Cd₄O₇V₂ (#64) / PBE+U / V/N 13 Å³/atom
In₄NP₃ (#215), under biaxial strain of -0.8% in the (001) plane / PBE / V/N 23 Å³/atom
Ni₂Pt (#10), ε_biax = +1.5% in the (001) plane, all other strains zero / PBEsol / total magnetic moment per atom 0.6 μB per atom
Ni4Al3Pt (Im-3m) / PBEsol / E_f -0.6 eV per atom
CN₅Nb₃V₃ (#8) / PET-OMAD-S (machine-learned potential) (remark: without LO-TO splitting) / highest-frequency Γ mode without LO–TO splitting 803 cm⁻¹
Al₂PSb (#160), under biaxial strain of -1.6% in the (0001) plane / PBEsol / strain along the (0001) plane normal 0.871 %
Cd₄HgS₂Te₃ (#8), under biaxial strain of +1% in the (100) plane / Stillinger-Weber (force field) / strain-induced change in total energy 1.621 meV per atom / half-trace of the in-plane stress tensor (compression negative) 0.857 GPa
AuNaO₄Sc₂ (#12), -1.6% strain applied along the [100] axis / PBE / V/N 14 Å³/atom
AgAlCu (#156) / PBEsol / V/N 15 Å³/atom
CTa2 (P-3m1), on the lattice of CV2 / r2SCAN / density of states within about 0.2 eV of the Fermi energy 0.304 states/eV per atom / Fermi velocity averaged over the Fermi surface 5.301 10⁵ m/s
In2O3 (Pbcn), -3.6% uniaxial strain along [001], other dimensions held / CHGNet 0.3.0+D3(BJ) (machine-learned potential) / strain-induced change in total energy 12.45 meV per atom / uniaxial stress (+ tensile, − compressive) -9.236 GPa
C₅Si₃Ti₂ (#156), +0.5% strain applied along the [0001] axis / LDA / V/N 11 Å³/atom